We ran SCAN+rVV10 on a neutral K vacancy (next to 4 Au and 2 I) in K5AuI4 (space group I4/mmm) (30-atom cell) (remark: doubtful) and found that its net spin magnetisation per cell is 0.333 μB and its maximum local spin moment is 0.059 μB. When Sn substituting for Al in Sc2ZnAl2 (space group P4/mbm) (1 in 16) is calculated with DFT-LDA, the DOS within ~0.4 eV of EF is 0.543 states/eV per atom. When Mo5S6Se4 (space group Cm) is calculated with HISS (remark: doubtful), the CBM effective mass is 0.59 m_e. When Nb2Ir2GaBi (space group Fdd2, orthorhombic) is calculated with r2SCAN meta-GGA, the lattice constant a is 8.731 Å, the b-axis length is 8.732 Å and the unit cell dimension c is 12.31 Å. We ran DFT-LDA on MoMnFeGa (space group F-43m, cubic) and found that its DOS within ~0.4 eV of EF is 0.644 states/eV per atom. We ran DFT (PBEsol) on Si replacing Al (next to 4 As) in In2AlPAs2 (space group P1, triclinic) (site fraction 1/4) (remark: doubtful) and found that its net spin magnetisation per cell is 0.091 μB and its maximum local spin moment is 0.013 μB. When a neutral Y vacancy in YAu4Sn (space group P4/mmm) (24-atom cell) is calculated with r2SCAN meta-GGA, the DOS within ~0.4 eV of EF is 0.345 states/eV per atom. We ran HSE06 hybrid DFT on the Fe3Al2B2(110) surface (space group Cmmm, orthorhombic) (8.5 Å slab) and found that its calculated bandgap is 0.00 eV. When TiTaAl (space group P63/mmc, hexagonal) is calculated with DFT (PBEsol), the K0 is 156 GPa. When the (11-20) surface of Co3Cu (space group R-3m) (6.1 Å film) is calculated with HSE06 hybrid DFT (remark: doubtful: the cells may be in different spin or electronic states, so their differences needn't come from the stated change), the DOS within ~0.2 eV of EF is 0.209 states/eV per atom, the spin polarization around the Fermi energy is 7.86 % and the maximum local spin moment is 2.219 μB. When the SrHfPd2(110) surface (space group P4/mmm, tetragonal) (4.8 Å slab) is calculated with TM, the calculated bandgap is 0.00 eV. When the (10-10) surface of MnFeSi (space group P-62m) (5.5 Å film) is calculated with r2SCAN meta-GGA, the work function Φ is 4.44 eV. When the (100) surface of Nb4Ru5Ni (space group C2/m) (13.4 Å film) is calculated with SG4, the work function Φ is 3.61 eV. When the Li2Ba2SbBi(11-20) surface (space group P-6m2, hexagonal) (12.3 Å slab) is calculated with r²SCAN+D4 (remark: doubtful: it includes the strain energy of another functional's geometry), the surface energy σ is 0.73 J/m^2. When Hf replacing Zr (8-fold site) in Zr5Pb3 (space group P63/mcm, hexagonal) (Hf doping level: 5%) is calculated with WC, the DOS within ~0.4 eV of EF is 0.725 states/eV per atom. When V6CoRh (space group Pm-3, cubic) is calculated with PET-OMat-S (machine-learned potential), the K0 is 202 GPa.